First-principles data

RuCuAl$_{4}$ in I422, -0.5% axial strain in the [110] direction
functional: optB88-vdW
density of electronic states g(E) within roughly 0.2 eV on either side of the Fermi level: 0.517 states/eV per atom
energy relative to the unstrained structure: 0.272 meV per atom
σ$_{uniaxial}$ (tensile > 0): -0.754 GPa

fluorite HfO$_{2}$, 6 GPa
functional: LDA
directionally averaged hole effective mass (harmonic mean): 0.710 m_e

LiNbCl$_{6}$ in R$\bar{3}$
functional: revTPSS
directionally averaged hole effective mass (harmonic mean): 1.396 m_e

SnPtSe4, sheet, +2.4% biaxial strain in its plane
functional: PBEsol
average nearest-neighbor distance ⟨d$_{NN}$⟩: 2.555 Å
thickness between the outermost atoms: 2.920 Å
min. Pt–1NN distance: 2.518 Å
maximum first-shell Pt–neighbour separation r$_{max}$: 2.528 Å

Mg$_{3}$HgSe$_{2}$Te$_{2}$ in Pmmm
functional: PBEsol
remark: doubtful
density of electronic states g(E) within roughly 0.2 eV on either side of the Fermi level: 0.176 states/eV per atom

Cs$_{2}$Ni$_{3}$P$_{2}$I$_{2}$ in Fmm2, 2 GPa
functional: PBEsol
mean atomic volume: 25 Å^3/atom

RuMnO$_{4}$ in Pmmm
functional: SevenNet-l3i5 (machine-learned potential)
bulk elastic modulus: 165 GPa

YPtBi in P4$_{2}$/mmc
functional: PBEsol
E$_{form}$: -0.7 eV per atom